Calculated properties

- MgO, osmium substitutional on magnesium, charge +2, spin 1, about D4h symmetry, nucleus: Os with 6 O at 1.98 to 2.05 Å, part of the defect and with the most spin: HSE06 net spin on the atom (in its Voronoi cell) 1.482 electrons, net s spin on the atom (in its PAW sphere) 0.075 electrons, net p spin on the atom (in its PAW sphere) 0.011 electrons, net d spin on the atom (in its PAW sphere) 1.483 electrons, net f spin on the atom (in its PAW sphere) -0.011 electrons
- rutile TiO2, iridium substitutional on titanium, charge 0, spin 1/2, about C2h symmetry, nucleus: O with 1 Ir at 1.96 Å and 2 Ti at 1.97 to 1.98 Å, 1.96 Å from the atom with the most spin, mean of 2 alike: HSE06 isotropic ¹⁷O hyperfine coupling a -3.89 MHz, axial ¹⁷O hyperfine coupling b (A∥ = a + 2b) -12.5 MHz, quadrupole coupling eQVzz/h of ¹⁷O -4.50 MHz, field-gradient asymmetry η 0.28, net spin on the atom (in its Voronoi cell) 0.076 electrons, net s spin on the atom (in its PAW sphere) 0.001 electrons
- Pr-substituted m-phase HfO2 (P21/c) with a Pr cation fraction of 12.5% and a compensating O-vacancy fraction of 3.12%, no applied stress, one SQS realization with cell contents Hf28Pr4O62: HSE06 on r2SCAN+rVV10 geometries (remark: not checked against measurements; the polar phase is strongly distorted) energy relative to the polar Pca21 phase -32.2 meV per formula unit
- fluorinated α-Al2O3(0001) with 5.1 singly coordinated and 5.1 bridging F per nm², recoil ejection of Al from the surface, kick along the outward normal to Al, 5 Al-O and 1 Al-F bonds to the surface, 3.24 Å below the highest atom, 1.37 nm² cell at 0 K, one trajectory at 24.94 eV recoil: r2SCAN molecular dynamics gain in potential energy (at 33.89 fs) 12.70 eV, gain in potential energy (at 39.78 fs) 14.67 eV, gain in potential energy (at 47.28 fs) 15.81 eV, gain in potential energy (at 55.07 fs) 15.29 eV, gain in potential energy (at 61.79 fs) 14.73 eV, gain in potential energy (at 70.11 fs) 15.02 eV
- the reactant complex of the gas-phase protolysis HfF4 + (CH3)2NNH2 → Hf(CH3N(CH3)NH)F3 + HF, singlet: ωB97X-D3(BJ) entropy at 298 K and 1 bar relative to the separated reactants -168.3 J/(mol K), total Hirshfeld charge on the first reactant's atoms -0.42 e
- hexagonal TiB2 (#191), V_B–N complex, nearest neighbors of N: 3 B: RPBE on rescaled r2SCAN geometries (remark: not checked against measurements) binding energy of interstitial N to the vacancy (positive if they attract, without zero-point energy) 4.73 eV, binding energy of interstitial N to the vacancy (positive if they attract, with zero-point energy from r2SCAN) 4.77 eV
- Al(CH3)3 adsorbed on the mixed aluminum/cobalt-terminated (110) face of CoAl already covered with 6.6 CO species per square nanometer, slab cell with a surface area of 0.91 nm²: rev-vdW-DF2 (remark: an adsorbed state may be short-lived) longest Al-C bond length within the adsorbate 2.03 Å
- hexagonal SiC (#186), O_i at the 90° Si-core Shockley partial in the basal plane, 4H polytype, Burgers vector 1/3⟨1-100⟩, line along ⟨11-20⟩, glide plane (0001), core structure: glide set, with the single-period reconstruction, one defect per 12.3 Å of line: dielectric-dependent r2SCAN hybrid on r2SCAN geometries (remark: the same calculation in r2SCAN missed its lab check in Si; the clean core has a lower form, which was corrected for) binding energy to the dislocation (positive if they attract, charge 0) 3.80 eV
- a-Ga-Zn-O (cation ratio Ga:Zn = 5:1), O atom (neighbours Ga at 1.80 Å (which has 3 O), Ga at 1.93 Å (4 O), Ga at 1.99 Å (5 O); 2.01 Å from the defect) at an O vacancy holding one H (charge +1; as H on metal; the missing O was bonded to 3 Ga and 1 Zn; nearest metals Ga at 1.7 Å, Ga at 2.1 Å, Ga at 2.3 Å, Zn at 2.8 Å and Ga at 3.5 Å): HSE06 ΔSCF on r2SCAN geometries (remark: not checked against measurements; a learned potential made the glass; without the cell's charged background, about 0.2 eV higher per unit of positive charge) core-level O 1s binding-energy shift (relative to its element's mean in the defect-free film) 0.73 eV
- As2Se3 in non-crystalline form, reaction Se-Se + HF → Se-F + H-Se of one molecule with one Se-Se bond, at one 2.37 Å bond picked as typical, with the attacked Se bonded to 1 Se and 1 As, and the leaving Se to 1 Se and 1 As at an angle of 90° to the bond, at the transition state: r2SCAN+rVV10 (remark: a learned potential made the glass; other bonds change too) Bader charge of the attacked Se 0.13 e, Bader charge of the leaving Se -0.34 e, Bader charge of the molecule's F -0.68 e, Bader charge of the transferred H 0.27 e
- the reaction Si3H8* + Cl* → SiH3SiH2SiH2* + HCl* on Ni/Si-terminated NiSi(111) precovered with 6.9 Cl per nm², 1.16 nm² cell: harmonic transition-state theory on r2SCAN+rVV10//rev-vdW-DF2 (remark: the same calculation in rev-vdW-DF2 missed its lab check on clean surfaces' barriers; the surface itself rearranges) log10 of the backward rate constant in s⁻¹ (300 °C, per site at unit coverages) 5.2
- bixbyite In2O3 (#206), arsenic substitutional on oxygen, charge +2, spin 1/2, about C1 symmetry, nucleus: As with 1 O at 1.79 Å and 3 In at 2.43 to 2.76 Å, part of the defect and with the most spin: HSE06 (remark: this charge is never the stable one; the isotropic part lacks core polarization; in a test radical the isotropic part was over 25% off the all-electron value) isotropic ⁷⁵As hyperfine coupling a -39.9 MHz, axial ⁷⁵As hyperfine coupling b (A∥ = a + 2b) 225 MHz
- second intermediate in Si–N bond cleavage of SiF3-NHBH2 (SiBN cluster model) by HF in water, 3 further explicit waters, etchant at 1 mol/L, associative path; at this point: adduct: B3LYP-D4/C-PCM Si-N distance (bond to the leaving group) 1.993 Å
- beta-Ga2O3, titanium substitutional on gallium adjacent to a carbon substitutional on oxygen, charge +1, on the O site with 3 Ga at 1.84 to 1.94 Å and the Ga site with 6 O at 1.94 to 2.07 Å, atom: O with 2 Ga at 1.86 to 2.01 Å and 1 Ti at 1.90 Å, 1.9 Å from the defect: r2SCAN ΔSCF (remark: such values missed their lab check) core-level O 1s binding-energy shift (relative to the same site in the perfect crystal) 0.54 eV, core-level O 1s binding-energy shift (relative to the mean over O's sites in the perfect crystal) 0.31 eV, initial-state part of the O 1s shift (relative to the same site in the perfect crystal) 0.80 eV, final-state (screening) part of the O 1s shift (relative to the same site in the perfect crystal) -0.26 eV
- elementary step HCl* → Cl* + H* on the Si-terminated IrSi(011) surface in the b < a < c axis setting, bearing 10.2 pre-adsorbed P per nm², slab cell with a surface area of 1.57 nm²: harmonic transition-state theory on r2SCAN+rVV10//rev-vdW-DF2 (remark: the same calculation in rev-vdW-DF2 missed its lab check on clean surfaces' barriers; the surface itself rearranges; the layer rearranges into a higher form than its reference, and a lower one may exist; an adsorbed state may be short-lived) log10 of the backward rate constant in s⁻¹ (300 °C, per site at unit coverages) 6.7
- gaseous ReI3, name: rhenium triiodide: binary-encounter-Bethe (BEB) theory on G0W0 levels//ωB97X-D3(BJ) (remark: not checked against measurements) peak total electron-impact ionization cross section 22.6 Å², electron energy at the peak of the ionization cross section 54 eV
- a-In-Zn-O (cation ratio In:Zn = 1:5), Zn atom (bonded to 3 O and 1 H; to 4 O without the defect; 1.97 Å from the defect) at an O vacancy holding one H (charge +1; as H on metal; the missing O was bonded to 4 Zn; nearest metals Zn at 1.9 Å, Zn at 2.0 Å, Zn at 2.0 Å, Zn at 2.6 Å and In at 3.0 Å): r2SCAN (remark: not checked against measurements; a learned potential made the glass; without the cell's charged background, about 0.2 eV higher per unit of positive charge; with the core hole its sign may differ) initial-state Zn 1s binding-energy shift (relative to its element's mean in the defect-free film) 0.65 eV, initial-state Zn 1s binding-energy shift (relative to the same atom without the defect) 0.75 eV
- the gas-phase dissociation TeH(NEt2) → TeH + NEt2: PBE0-D3(BJ)//ωB97X-D3(BJ) (remark: not checked against measurements) bond dissociation energy at 0 K 1.56 eV
- zinc-blende BN, zinc substitutional on boron, charge +1, spin 1, about C3v symmetry, nucleus: B with 4 N at 1.54 to 1.57 Å, 1.54 Å from the atom with the most spin, mean of 6 alike: r2SCAN on HSE06 geometries (remark: in a test radical the isotropic part was over 25% off the all-electron value) isotropic ¹¹B hyperfine coupling a -6.53 MHz, axial ¹¹B hyperfine coupling b (A∥ = a + 2b) 0.69 MHz
- a-In-Zn-O (cation ratio In:Zn = 5:1), O atom (bonded to 3 In at 2.09 to 2.11 Å), quenched structure 6, no defects: LAK on r2SCAN geometries (remark: such values missed their lab check; a learned potential made the glass) quadrupole coupling C_Q of ¹⁷O 3.41 MHz
- monoclinic HfO2 (#14), scandium substitutional on hafnium adjacent to a lanthanum substitutional on hafnium, charge -1, spin 1/2, about C1 symmetry, nucleus: La with 7 O at 2.23 to 2.47 Å, part of the defect, 2.35 Å from the atom with the most spin: DD-PBE0 on HSE06 geometries (remark: this charge is never the stable one) net spin on the atom (in its Voronoi cell) 0.025 electrons
- the aqueous cleavage of the Al-O bond of Al(OH)F(H2O)-OAl(OH)2(H2O) (a cluster model of Al2O3) by H2O2 (keeping its O-O bond), 3 further explicit waters, etchant at 1 mol/L, a path on which the metal first binds the new group: ωB97M-V/SMD//B3LYP-D4 (remark: this method missed its lab check; the metal has fewer neighbors than in many solids, so may react far more easily than its film; the metal may hold too few waters; ωB97M-V's barriers on metals are below measured ones; forms with a further bridge, which can be much lower, were left out) Gibbs energy barrier at 25 °C (largest rise from the reactants or any minimum reached first) 50.7 kJ/mol, log10 of the Eyring rate per bond in s⁻¹ (25 °C, 1 mol/L of etchant) 3.9
- dissociation of adsorbed CH3CH2CH2CH into adsorbed CH3CH2CH2C and H on Ir(100): rev-vdW-DF2 (remark: not checked against measurements) reaction energy (each species adsorbed separately) -0.82 eV
- GaAlSb2 (P-4m2), F on Sb's site, an ordered alloy: r2SCAN+rVV10 (remark: this charge state isn't settled) distance from the F atom to its nearest neighbour, Al (charge 0) 1.88 Å, displacement of the F atom from the lattice site (charge 0) 1.43 Å, distance from the F atom to its nearest neighbour, Al (charge -2) 1.79 Å, displacement of the F atom from the lattice site (charge -2) 1.39 Å
- GaN, manganese substitutional on gallium adjacent to a germanium substitutional on gallium, charge +1, spin 2, about C1 symmetry, nucleus: Ga with 4 N at 1.94 to 1.97 Å, 3.18 Å from the atom with the most spin: HSE06 (remark: the isotropic part lacks core polarization) principal ⁶⁹Ga hyperfine value (smallest in size) 16.2 MHz, principal ⁶⁹Ga hyperfine value (middle in size) 16.6 MHz, principal ⁶⁹Ga hyperfine value (largest in size) 20.2 MHz
- interstitial H in amorphous In-Hf oxide (In:Hf = 5:1): HISS (remark: a learned potential made the glass; not checked against measurements; some of its traps are shallow in r2SCAN, and may ionise in a larger cell) standard deviation over samples of the transition level (+1/-1, between each charge's most stable site) 0.19 eV
- gas-to-solid reaction forming one CoSi2(s) from Co(CO)4(g) and 2 SiH3CH3(g), with 4 CO(g), 2 H2(g) and 2 CH4(g) as by-products: r2SCAN+rVV10//rev-vdW-DF2 (remark: this method missed its lab check, putting depositions too far uphill) electronic reaction energy 0.31 eV, reaction free energy with each gas at 1 bar (200 °C) -2.59 eV, reaction free energy with each gas at 1 bar (300 °C) -3.16 eV, reaction free energy with each gas at 1 bar (400 °C) -3.72 eV
- amorphous silicon oxycarbide with 9% C and no H (modelled as Si42C10O64), reaction Si-C + CH3OH → Si-OCH3 + H-C of one molecule with one Si-C bond, at one 1.97 Å bond picked for a low product, with the attacked Si bonded to 3 O and 1 C, and the leaving C to 4 Si at angles of 100°, 110° and 111° to the bond: PBE0-D3(BJ) on r2SCAN+rVV10 geometries (remark: not checked against measurements; the glass is a bond-switching model; other bonds change too) energy of the molecule beside the bond before it reacts (relative to the free gas and the empty glass) -0.56 eV
- O on C's site near the interface of SiO2 on the polar faces of 4H-SiC, 4.2 Å into the 4H-SiC from interface 1, the Si face, (0001), of 4H-SiC against SiO2: TASK (remark: one site in one model; shallow levels aren't counted) stable charge with the Fermi level at the VBM of 4H-SiC 2 e, stable charge with the Fermi level at the CBM of 4H-SiC 0.00 e
- Nb(110) surface carrying 26.1 adsorbed oxygen atoms per nm², with no termination before adsorption, removal of one surface atom as NbO2(g), 0.92 nm² slab cell: r2SCAN+rVV10 (remark: not checked against measurements; a rebuilt layer, which a real surface needn't reach; an upper bound) removal energy (at the easiest site found, with any ligands taken from the surface) 10.43 eV
- (110) face of GaAs with no preadsorbed species, etch step (*As)2(*AsBr)GaBr → the surface without it + GaBr(g) (GaBr leaving; once the site has reacted with 1 Br2), A_cell = 1.35 nm²: HSE06-D3(BJ)//r2SCAN+rVV10 (remark: not checked against measurements; it's only for a move to another site) reaction energy (to the adsorbed products, before desorption) 1.66 eV
- TiSi thermal ALD on TiSi(210), Si-terminated (axes b < c < a), dosing TiI4, then SiCl4, then H2, doses: 10 Pa for 2 s then 100 Pa for 10 s then 100 Pa for 10 s, with 5 s purges: a mean-field microkinetic model on RPBE//rev-vdW-DF2 (worse than guessing on published processes) (remark: this model missed its lab check; some by-products' volatility is assumed; etching; that may be false, as this functional puts deposition too far uphill; etching may be this functional's error) net Si growth per cycle (400 °C) -0.42 atoms/nm², net Ti growth per cycle (400 °C) -0.42 atoms/nm²